Simulation summary

Q: What does HSE06 ΔSCF on r²SCAN+rVV10 geometries give for a surface Hf atom (bonded to 3 O and 3 F, and to O of the adsorbate; 2.7 Å below the adsorbate-free surface's top heavy atom) beside intact adsorbed acetic acid on F-terminated amorphous HfO$_2$ (6.7 F nm⁻²) (coverage 0.84 per nm²) (remark: its lab check passed, but had no case like this; one small patch, and a learned potential made the glass; the surface is metastable, as it has a lower form; at best metastable, as a reacted form is lower; a bond of the surface opens; less sure for a transition metal in a compound)?
A: The Hf 4f7/2 core-level shift with respect to the substrate line is 0.72 eV.